Calculated properties

At the optB88-vdW level, Ti5SiO12 [P1] (remark: doubtful: it includes the strain energy of another functional's geometry) shows an alloy formation enthalpy from the C2/c parent compounds SiO$_2$ and TiO$_2$ of 7.200 meV/atom.